Formula	Symmetry	System	Functional	Remark	Result
LuScTi4Co6	I4/mmm	-	r2SCAN	-	density of states within about 0.4 eV of the Fermi level 0.437 states/eV per atom; spin polarisation near the Fermi level 63.08 %; largest spin moment on one atom 1.326 μB
BaMgGa3	F222	-	optB88-vdW	-	density of states within about 0.4 eV of the Fermi level 0.372 states/eV per atom
RuIrO4	Cmmm	-	r2SCAN	-	density of states within about 0.4 eV of the Fermi level 0.455 states/eV per atom
Ta5VCN5	P3m1	-	PBEsol	-	density of states within about 0.4 eV of the Fermi level 0.294 states/eV per atom; shear modulus (Hill average) 235.8 GPa; Young's modulus (Hill average) 576.1 GPa; elastic constant C11 632.9 GPa; elastic constant C12 211.4 GPa; elastic constant C13 143.4 GPa
FePtNi10	C2/m	-	MGGAC	-	density of states within about 0.4 eV of the Fermi level 0.708 states/eV per atom; spin polarisation near the Fermi level -60.95 %; largest spin moment on one atom 3.265 μB
Zr4FeNi	I422	-	HSE06	-	density of states within about 0.4 eV of the Fermi level 0.705 states/eV per atom; highest zone-centre vibration of the computed cell 220.3 cm⁻¹; energy of mixing from Zr2Ni and Zr2Fe in the I4/mcm structure 11.25 meV/atom
LuMg5Pd3Zn3	Imm2	-	SOGGA	-	density of states within about 0.4 eV of the Fermi level 0.374 states/eV per atom
SnMo3S2Se6	P3m1	-	rVV10	-	density of states within about 0.4 eV of the Fermi level 0.209 states/eV per atom
BaPt2Au3	Cmmm	-	PBEsol	-	density of states within about 0.4 eV of the Fermi level 0.361 states/eV per atom; shear modulus (Hill average) 52.43 GPa; Young's modulus (Hill average) 138.9 GPa; highest zone-centre vibration of the computed cell 189.8 cm⁻¹; energy of mixing from BaPt5 and BaAu5 in the P6/mmm structure -36.43 meV/atom; Poisson's ratio (Hill average) 0.324
BaCuGe3	Fmm2	-	PBEsol	-	density of states within about 0.4 eV of the Fermi level 0.246 states/eV per atom
CrMoSi4C6	P3m1	-	TM	-	density of states within about 0.4 eV of the Fermi level 0.256 states/eV per atom; spin polarisation near the Fermi level 10.96 %; largest spin moment on one atom 2.024 μB
Ag4SnGe	P1	-	PBEsol	-	density of states within about 0.4 eV of the Fermi level 0.332 states/eV per atom; highest zone-centre vibration of the computed cell 147.1 cm⁻¹; energy of mixing from Ag2Sn and Ag2Ge in the C2/m structure -1.553 meV/atom
MnPdNi10	C2/m	-	r2SCAN	-	density of states within about 0.4 eV of the Fermi level 0.941 states/eV per atom; spin polarisation near the Fermi level -69.26 %; largest spin moment on one atom 3.709 μB
pyrite-type platinum dibismuthide	Pa-3	-	PBEsol	-	density of states within about 0.4 eV of the Fermi level 0.408 states/eV per atom; shear modulus (Hill average) 30.37 GPa; Young's modulus (Hill average) 82.41 GPa; elastic constant C11 158.9 GPa; elastic constant C12 64.29 GPa; elastic constant C44 22.39 GPa
MgCd5Ir4Ag2	I4/mmm	-	rev-vdW-DF2	-	density of states within about 0.4 eV of the Fermi level 0.560 states/eV per atom
CaMg3Rh4N4	I4/mmm	-	r2SCAN+D3(BJ)-ATM	-	density of states within about 0.4 eV of the Fermi level 0.478 states/eV per atom; energy of mixing from CaRhN and MgRhN in the P4/mmm structure 48.98 meV/atom
HfZr3Ti2N6	P-3m1	-	HSE06	-	density of states within about 0.4 eV of the Fermi level 0.296 states/eV per atom
CrB2 (chromium diboride)	P6_3/mmc	-	r2SCAN+rVV10	-	density of states within about 0.4 eV of the Fermi level 0.362 states/eV per atom
ZrScRh10	C2/m	uniaxially strained by -2.25% along [100]	r2SCAN+SOC	-	density of states within about 0.4 eV of the Fermi level 1.068 states/eV per atom; energy relative to the unstrained cell 5.112 meV/atom; uniaxial stress, positive in tension -4.968 GPa
Sr4Pd4Sb3As	Imm2	-	r2SCAN+rVV10	doubtful	density of states within about 0.4 eV of the Fermi level 0.612 states/eV per atom
Hf2GeC	P4/mmm	-	r2SCAN	-	density of states within about 0.4 eV of the Fermi level 0.159 states/eV per atom
Ga2InNSb2	Cm	-	HSE06	-	density of states within about 0.4 eV of the Fermi level 0.041 states/eV per atom
NiCu2Ag	P2/m	-	LDA	-	density of states within about 0.4 eV of the Fermi level 0.636 states/eV per atom; largest spin moment on one atom 0.000 μB
Ag5Au	Pmmm	-	r2SCAN	-	density of states within about 0.4 eV of the Fermi level 0.247 states/eV per atom; highest zone-centre vibration of the computed cell 161.2 cm⁻¹
GaBNSb	Cm	-	PBEsol	-	density of states within about 0.4 eV of the Fermi level 0.159 states/eV per atom
MoCoRh5Ga	Pmmm	-	LDA	-	density of states within about 0.4 eV of the Fermi level 0.889 states/eV per atom
Zr2Nb2SnGe	Cmcm	-	rVV10	-	density of states within about 0.4 eV of the Fermi level 0.583 states/eV per atom
CaMg3La2	P4/mmm	-	PBEsol	-	density of states within about 0.4 eV of the Fermi level 0.945 states/eV per atom; highest zone-centre vibration of the computed cell 205.6 cm⁻¹
WMo2O8	P-3m1	biaxially strained by -3% in the (0001) plane	r2SCAN+rVV10	-	density of states within about 0.4 eV of the Fermi level 0.246 states/eV per atom; energy relative to the unstrained cell 12.69 meV/atom; mean in-plane stress, positive in tension -4.443 GPa
ZrTe2Se	P21/m	-	HSE12s	-	density of states within about 0.4 eV of the Fermi level 0.158 states/eV per atom
Y2AgHgGa4Al2	C222	-	HSE06	-	density of states within about 0.4 eV of the Fermi level 0.229 states/eV per atom; highest zone-centre vibration of the computed cell 299.5 cm⁻¹; energy of mixing from YAgGa2Al and YHgGa2Al in the I-4m2 structure -11.99 meV/atom
Co2Ge (dicobalt germanide)	Fm-3m	-	r2SCAN	-	density of states within about 0.4 eV of the Fermi level 1.325 states/eV per atom